- CdGe₂SiTe₅ (P3m1), Al_Cd, 1 out of 4: SevenNet-l3i5 (machine-learned potential) (remark: doubtful: it includes the strain energy of another functional's geometry) substitution energy -0.8 eV
- B2 MnPd, neutral V_Pd, calculated in a cell of 32 atoms: GGA-PBE density of states within about 0.4 eV of the Fermi level 0.605 states/eV per atom, net spin moment of the cell 0.001 μB, largest spin moment on one atom 3.932 μB
- Al₃NAs₂(100) slab (I4̄m2), 9.4 Å thick: GGA-PBE mean distance to the nearest neighbour 2.172 Å, distance between the film's outermost nuclei 8.400 Å, shortest distance between two atoms 1.870 Å
- CoAgCu₂Al₆ (P3m1), Mg_Cu (next to 3 Ag and 8 Al), 1 out of 6: MACE-MPA-0 (machine-learned potential) substitution energy 1.8 eV